{"formula": "Si–O bond cleavage in Si(OH)3-OSi(OH)F2 (a cluster model of SiO2) by OH⁻ in aqueous solution", "case": "with 3 extra explicit water molecules and 1 M etchant, via an associative route", "xc": "LC-ωPBE-D3(BJ)/SMD//B3LYP-D4", "remark": "this method missed its lab check", "ΔG‡(25 °C, largest rise from reactants or any earlier minimum) [kJ/mol]": 64.6, "per-bond log10 TST rate (rate in s⁻¹) for 1 M etchant at T = 25 °C": 1.5}